First-principles data

the study of doping limits (r²SCAN, against HSE06's band edges) run on Ga2Se3 in C2/c finished: n-type doping limit below the conduction-band bottom = 0.57 eV, p-type doping limit above the valence-band top = -0.14 eV